Computed values

## ordered CuS0.8Te0.2 [R3m, no. 160]
rMS-RPBEl results
remark: doubtful: it includes the strain energy of another functional's geometry
energy of formation: 0.0 eV per atom

## Pd2AuZn6 [P-62m]
DFT (r2SCAN) results
energy of formation: -0.3 eV per atom

## Sr2Au [Cmce, no. 64]
hybrid DFT (HSE06) results
energy of formation: -0.5 eV per atom

## Cu2TiSnO6 [Pmm2]
rVV10 results
remark: not the ground state
energy of formation: -1.6 eV per atom